Computed values

LAK run on tantalum tungsten nitride (TaW2N3) (P-6m2), neutral Ta vacancy (VTa), relative to the pure elements, supercell of 24 atoms (remark: doubtful: it includes the strain energy of another functional's geometry) finished: formation energy E_f = -0.7 eV
LDA run on beta-Si3N4 (P63/m), neutral N vacancy (site 2 of 2), 28-atom cell, N-rich (remark: doubtful: it includes the strain energy of another functional's geometry) finished: formation energy E_f = 6.1 eV
PET-MAD-S 1.6 (machine-learned potential) run on Al2Cd (I4/mmm), neutral Al-on-Cd antisite, 27-atom cell, Cd-rich finished: formation energy E_f = -0.3 eV
LDA run on TaSi5Ge6 (P-4m2), neutral Ta self-interstitial (Ta_i), relative to the pure elements, supercell of 24 atoms (remark: doubtful: it includes the strain energy of another functional's geometry) finished: formation energy E_f = -0.6 eV
PBE run on Al2AsSb (C222), neutral Al vacancy (site 1 of 2), 24-atom cell, from the pure elements (remark: doubtful: it includes the strain energy of another functional's geometry) finished: formation energy E_f = 2.7 eV
SevenNet-l3i5 (machine-learned potential) run on SnBiSbSe4 (R3m), neutral antisite Sn on the Se sublattice (SnSe) (next to 3 Bi and 3 Sb), relative to the pure elements, supercell of 28 atoms (remark: doubtful: it includes the strain energy of another functional's geometry) finished: formation energy E_f = 1.8 eV
PBE+D3(BJ) run on MoWS2Te2 (P-6m2), neutral W vacancy, under -0.75% of biaxial strain in the (0001) plane (on the ordered crystal's own axes), 24-atom cell, from the pure elements finished: formation energy E_f = 5.6 eV
r²SCAN run on In3NAsSb (P3m1), neutral In vacancy (VIn) (next to 1 As and 3 Sb), relative to the pure elements, supercell of 24 atoms (remark: doubtful: it includes the strain energy of another functional's geometry) finished: formation energy E_f = 1.6 eV
SevenNet-0+D3(BJ) (machine-learned potential) run on strontium tantalum oxide (Sr2Ta2O7) (Fd-3m), neutral O vacancy (VO) (next to 4 Sr), relative to the pure elements, supercell of 44 atoms finished: formation energy E_f = 4.8 eV
LDA run on Al4PAs3 (Pmm2), neutral Al-on-P antisite, under -2.4% of biaxial strain in the (001) plane, 32-atom cell, from the pure elements (remark: doubtful: it includes the strain energy of another functional's geometry) finished: formation energy E_f = 4.1 eV
rev-vdW-DF2 run on ordered W0.5Mo0.5Te2 (P21/m), neutral Te vacancy (VTe) (site 4 of 4), relative to the pure elements, supercell of 24 atoms (remark: doubtful: it includes the strain energy of another functional's geometry) finished: formation energy E_f = 1.9 eV
optB88-vdW run on infinite-layer CaCuO2, neutral Ca vacancy (VCa), relative to the pure elements, supercell of 32 atoms (remark: doubtful: it includes the strain energy of another functional's geometry) finished: formation energy E_f = 6.9 eV
r²SCAN run on ordered Cd0.8Zn0.2Te (Cm), neutral Cd vacancy (VCd) (site 4 of 4), relative to the pure elements, supercell of 30 atoms finished: formation energy E_f = 2.8 eV
WC run on Ca-Sc-Pt compound CaScPt4 (F-43m), neutral antisite Pt on the Sc sublattice (PtSc), relative to the pure elements, supercell of 24 atoms (remark: doubtful: it includes the strain energy of another functional's geometry) finished: formation energy E_f = 2.7 eV
r²SCAN run on hcp Ru (P63/mmc), neutral Ru vacancy, 36-atom cell, from the pure elements finished: formation energy E_f = 2.8 eV
PBEsol run on ordered W0.2Mo0.8C (Amm2), neutral C vacancy (VC) (site 1 of 3), relative to the pure elements, supercell of 30 atoms finished: formation energy E_f = 2.5 eV
LAK run on gallium aluminum indium nitride (GaAlInN3) (P3m1), neutral N self-interstitial (N_i), relative to the pure elements, supercell of 24 atoms (remark: doubtful: it includes the strain energy of another functional's geometry) finished: formation energy E_f = 3.8 eV
PET-OMAD-S (machine-learned potential) run on NbSiAs (P4/nmm), neutral Nb vacancy (VNb), relative to the pure elements, supercell of 24 atoms finished: formation energy E_f = 3.7 eV
LDA run on TaNb3P4 (C2), neutral Nb vacancy (site 2 of 2), 32-atom cell, from the pure elements (remark: doubtful: it includes the strain energy of another functional's geometry) finished: formation energy E_f = 5.0 eV
SevenNet-0 (machine-learned potential) run on Sn2Ge5Si (P3m1), neutral H interstitial, 32-atom cell, from the pure elements finished: formation energy E_f = 0.7 eV
PBE+D4 run on fcc Cu, neutral vacancy (VCu), relative to the pure elements, supercell of 27 atoms (remark: doubtful: it includes the strain energy of another functional's geometry) finished: formation energy E_f = 1.2 eV [experimental value: Cu (Fm-3m): vacancy formation energy 1.28 eV (monovacancy)]
PBE run on mercury gallium vanadium oxide (Hg4GaVO8) (F222), neutral Cu interstitial (Cu_i), relative to the pure elements, supercell of 28 atoms (remark: doubtful: it includes the strain energy of another functional's geometry) finished: formation energy E_f = 1.2 eV
PBE+D3(BJ) run on ordered WSe1.75Te0.25 (Cm), neutral W vacancy (VW) (site 1 of 4), relative to the pure elements, supercell of 24 atoms finished: formation energy E_f = 4.5 eV
PBE run on ordered Ge2.5Si0.5N4 (F-43m), neutral antisite Si on the Ge sublattice (SiGe) (4-fold site), relative to the pure elements, supercell of 28 atoms finished: formation energy E_f = -1.8 eV
optB88-vdW run on GeC3 (P-4m2), neutral Ge vacancy, 32-atom cell, C-rich (remark: doubtful: it includes the strain energy of another functional's geometry) finished: formation energy E_f = 3.4 eV
SevenNet-0 (machine-learned potential) run on magnesium zinc oxide (Mg2ZnO3) (P-3m1), neutral antisite Zn on the Mg sublattice (ZnMg), relative to the pure elements, supercell of 24 atoms finished: formation energy E_f = 2.8 eV
SevenNet-0+D3(BJ) (machine-learned potential) run on K5RbS6 (Amm2), neutral O interstitial, 36-atom cell, from the pure elements finished: formation energy E_f = -1.5 eV
PBEsol run on strontium silicide (SrSi2) (P4332), neutral Si self-interstitial (Si_i), 24-atom supercell, Si-rich conditions (remark: doubtful) finished: formation energy E_f = 2.5 eV
PBEsol run on ordered W0.875Mo0.125 (C2/m), neutral Mo vacancy (VMo), 32-atom supercell, Mo-rich conditions finished: formation energy E_f = 3.4 eV
PBEsol run on Ga2Al2As3Sb (R3m), neutral As vacancy (site 3 of 3), 32-atom cell, from the pure elements (remark: doubtful: it includes the strain energy of another functional's geometry) finished: formation energy E_f = 3.1 eV
r2SCAN+rVV10 run on trigonal Te, neutral vacancy (VTe), relative to the pure elements, supercell of 27 atoms (remark: doubtful: it includes the strain energy of another functional's geometry) finished: formation energy E_f = 0.6 eV [experimental value: Te (P3121): vacancy formation energy 0.8 eV (single crystal, approximate, from quenched-in acceptor concentration attributed to vacancies, quenching)]
PBEsol run on NiCo2Si6 (P-3m1), neutral O interstitial, 36-atom cell, from the pure elements (remark: doubtful) finished: formation energy E_f = -0.7 eV